Simulation summary

With PBEsol, we obtain for RuTcMgB2 (Pmc21, No. 26) a volumetric mass density of 7.75 g/cm3, an energy relative to the most stable decomposition products of 86 meV per atom and a density of states at the Fermi level of 0.58 per eV per atom.
Calculations on a (331)-oriented Ag6Mg9Sb8 surface (F-43m, No. 216) with r2SCAN yield a surface energy γ of 0.45 J/m^2.
With r²SCAN, for the best-conducting or the mean polarisation, we obtain for Nb4TiHfS18 (Pm, No. 6) (remark: above a zero of ε1 at 2.53 eV that is too damped to count) a lowest plasmon energy ħω_p (highest-conductivity or averaged polarization) of 21.15 eV.
Calculations on NiAs-type VTe (temperature: 300) with Boltzmann equation in r²SCAN (remark: without scattering by spins) yield a Tr(κL)/3 (r2SCAN, T = 300 K) of 11.2 W m-1 K-1, a worst-direction phonon thermal conductivity kph at 300 K (Boltzmann transport, r2SCAN) of 10.96 W m-1 K-1 and a κL anisotropy (max/min) at 300 K from the r²SCAN phonon BTE of 1.06.
With a calculation of effective masses (r²SCAN on HSE06's structure, without spin-orbit coupling), we obtain for GaZnLiO3 (P21, No. 4) an electron effective mass for density of states calculations of 0.35 mₑ, a valence-band DOS effective mass of 4.59 mₑ, a ⟨mh*⟩ of 3.04 mₑ, a minimum energy separation to the next conduction band for states near the CBM of 4.09 eV, a lightest principal electron mass of 0.35 mₑ and a heaviest principal electron mass of 0.37 mₑ.
With r²SCAN+rVV10, we obtain for Al2MgGe2 (P-3m1, No. 164) a volumetric mass density of 3.81 g/cm3, an energy relative to the most stable decomposition products of -26 meV per atom, a crystal binding energy relative to isolated atoms of 3.62 eV atom⁻¹ and a density of states at the Fermi level of 0.10 per eV per atom.
Calculations on BaPbSe2 (I41/amd) (carriers: both) with HSE06 yield a p-type Fermi surface complexity factor calculated with the HSE06 hybrid functional of 5.8, an assured Nv*K* for holes (HSE06) of 5.7, a smallest HSE06 direct gap between the top two valence bands near the band edge of 0.01 eV and a HSE06 mean effective mass m* of the heavier charge carrier of 0.45 mₑ.
With r²SCAN+rVV10, we obtain for VRbCs2Te4 (Pnma, No. 62) a volumetric mass density of 4.41 g/cm3, an energy relative to the most stable decomposition products of 10 meV per atom and a crystal binding energy relative to isolated atoms of 3.13 eV atom⁻¹.
With r2SCAN, we obtain for CdPt (P4/mmm, No. 123) a ΔEf of -0.41 eV atom⁻¹.
With r2SCAN, we obtain for a (001)-oriented Mg12La surface (I4/mmm, No. 139) a surface energy γ of 0.81 J/m^2.
Calculations on RhSbSe (P213) with HSE06 yield a calculated VBM–CBM gap of 1.21 eV.
Calculations on Mg6BaSi2As2 (R-3m, No. 166) with HSE06 yield a calculated VBM–CBM gap of 0.87 eV.